Simulation summary

Crystal & Method & Remark & Result \\
\hline
α-Ta(110)/orthorhombic MoO$_3$(100) interface & r²SCAN+rVV10 with HSE06 band edges & this method failed a lab check: a barrier's change between two metals on one substrate & barrier height Φ$_{Bn}$ 0.174 eV; barrier height Φ$_{Bp}$ 3.03 eV \\
cubic Fe(110)/tetragonal AlInP$_2$(100) [zincblende (110)] interface & r²SCAN+rVV10 with HSE06 band edges & this method failed a lab check: a barrier's change between two metals on one substrate & barrier height Φ$_{Bn}$ 0.810 eV; barrier height Φ$_{Bp}$ 1.38 eV \\
I4/mcm V5Si3(100) on Fm-3m CaO(100) & r²SCAN+rVV10 with HSE06 band edges & this method failed a lab check: a barrier's change between two metals on one substrate & barrier height Φ$_{Bn}$ 1.10 eV; barrier height Φ$_{Bp}$ 4.21 eV \\
cubic TiN(100)/monoclinic Cu$_2$SnS$_3$(010) interface & r²SCAN+rVV10 with HSE06 band edges & this method failed a lab check: a barrier's change between two metals on one substrate & barrier height Φ$_{Bn}$ 0.0465 eV; barrier height Φ$_{Bp}$ 0.556 eV \\
rutile IrO$_2$(110)/tetragonal SnF$_4$(001) interface & r²SCAN+rVV10 with HSE06 band edges & this method failed a lab check: a barrier's change between two metals on one substrate & barrier height Φ$_{Bn}$ 0.246 eV; barrier height Φ$_{Bp}$ 5.30 eV \\
interface between TiAl and InAs(110) & r²SCAN with HSE06 band edges & this method failed a lab check: a barrier's change between two contacts on one III–V crystal; this method failed a lab check: a barrier's change between two nitrides or other such compounds on Si or Ge & barrier height Φ$_{Bn}$ -0.463 eV; barrier height Φ$_{Bp}$ 0.712 eV \\
Ru(0001)/Sb$_2$O$_3$(100) (valentinite structure) & r²SCAN+rVV10 with HSE06 band edges & - & barrier height Φ$_{Bn}$ 1.33 eV \\
PtTe/single-layer α-In$_2$Se$_3$ (tetrahedral In down) junction & r²SCAN+rVV10 with HSE06 band edges & this method failed a lab check: a barrier's change between two contacts, against spectra & barrier height Φ$_{Bn}$ 0.742 eV; barrier height Φ$_{Bp}$ 0.795 eV \\
orthorhombic CuTe(001)/orthorhombic CsCuO(110) interface & r²SCAN+rVV10 with HSE06 band edges & this method failed a lab check: a barrier's change between two metals on one substrate & barrier height Φ$_{Bn}$ 1.54 eV; barrier height Φ$_{Bp}$ 0.645 eV \\
fcc Rh(100)/tetragonal AgGaS$_2$(101) interface & r²SCAN+rVV10 with HSE06 band edges & this method failed a lab check: a barrier's change between two metals on one substrate & barrier height Φ$_{Bn}$ 0.955 eV; barrier height Φ$_{Bp}$ 1.32 eV \\
cubic LaZn(110)/tetragonal InGaSb$_2$(100) [zincblende (110)] interface & r²SCAN+rVV10 with HSE06 band edges & this method failed a lab check: a barrier's change between two metals on one substrate & barrier height Φ$_{Bn}$ -0.121 eV; barrier height Φ$_{Bp}$ 0.234 eV \\
tetragonal TaO$_2$(100)/cubic MgAl$_2$O$_4$(111) interface & r²SCAN+rVV10 with HSE06 band edges & this method failed a lab check: a barrier's change between two metals on one substrate & barrier height Φ$_{Bn}$ 4.19 eV; barrier height Φ$_{Bp}$ 3.08 eV \\
P63/mmc Ta4AlC3(0001) on F-43m GaP(100), fit 2 & r²SCAN+rVV10 with HSE06 band edges & this method failed a lab check: a barrier's change between two metals on one substrate & barrier height Φ$_{Bn}$ 1.50 eV; barrier height Φ$_{Bp}$ 0.713 eV \\
rutile RuO$_2$(100)/chalcopyrite ZnSnSb$_2$(110) interface & r²SCAN+rVV10 with HSE06 band edges & this method failed a lab check: a barrier's change between two metals on one substrate & barrier height Φ$_{Bn}$ 0.384 eV; barrier height Φ$_{Bp}$ -0.0223 eV \\
B2 TbMg(100)/tetragonal WO$_3$(001) interface & r²SCAN+rVV10 with HSE06 band edges & this method failed a lab check: a barrier's change between two metals on one substrate; 4f levels left out & barrier height Φ$_{Bn}$ -0.978 eV; barrier height Φ$_{Bp}$ 2.64 eV \\
cubic Sc$_3$InN(100)/tetragonal Ba$_3$SiO$_5$(001) interface & r²SCAN+rVV10 with HSE06 band edges & this method failed a lab check: a barrier's change between two metals on one substrate & barrier height Φ$_{Bn}$ 2.08 eV; barrier height Φ$_{Bp}$ 2.86 eV \\
Os(0001)/single-layer MoTe$_2$ junction & r²SCAN+rVV10 with HSE06 band edges & this method failed a lab check: a barrier's change between two contacts, against spectra & barrier height Φ$_{Bn}$ 0.733 eV; barrier height Φ$_{Bp}$ 0.643 eV \\
α-W(110)/perovskite CaSnO$_3$(100) interface & r²SCAN+rVV10 with HSE06 band edges & this method failed a lab check: a barrier's change between two metals on one substrate & barrier height Φ$_{Bn}$ 0.0570 eV; barrier height Φ$_{Bp}$ 4.15 eV \\
cubic ScPt$_3$(110)/rhombohedral KTbS$_2$(10$\bar{1}$4) interface & r²SCAN+rVV10 with HSE06 band edges & this method failed a lab check: a barrier's change between two metals on one substrate; 4f levels left out & barrier height Φ$_{Bn}$ 1.14 eV; barrier height Φ$_{Bp}$ 2.00 eV \\
fcc Au(111)/cubic ErNiSb(110) interface & r²SCAN+rVV10 with HSE06 band edges & this method failed a lab check: a barrier's change between two metals on one substrate; 4f levels left out & barrier height Φ$_{Bn}$ 0.214 eV; barrier height Φ$_{Bp}$ 0.183 eV \\
interface between Lu and BP(001) & r²SCAN with HSE06 band edges & this method failed a lab check: a barrier's change between two contacts on one III–V crystal; this method failed a lab check: a barrier's change between two nitrides or other such compounds on Si or Ge & barrier height Φ$_{Bn}$ 0.650 eV; barrier height Φ$_{Bp}$ 1.30 eV \\
cubic NbN(100)/cubic LiI(100) interface & r²SCAN+rVV10 with HSE06 band edges & this method failed a lab check: a barrier's change between two metals on one substrate & barrier height Φ$_{Bn}$ 2.02 eV; barrier height Φ$_{Bp}$ 2.94 eV \\
Bi(0001)/Ca-terminated CaZrO$_3$(010) (orthorhombic perovskite structure) & r²SCAN+rVV10 with HSE06 band edges & - & barrier height Φ$_{Bn}$ 2.90 eV \\
NbS$_2$/single-layer PdS$_2$ junction & r²SCAN+rVV10 with HSE06 band edges & this method failed a lab check: a barrier's change between two contacts, against spectra & barrier height Φ$_{Bn}$ 1.60 eV; barrier height Φ$_{Bp}$ 0.640 eV \\